Simulation summary

- monoclinic MoZnF$_6$ (C2/m): HLE17 theoretical E$_{gap}$ 0.59 eV
- tetragonal ZnLaSi(100) surface (I$\bar{4}$m2), t$_{film}$ = 8.5 Å: r2SCAN+SOC theoretical E$_{gap}$ 0.00 eV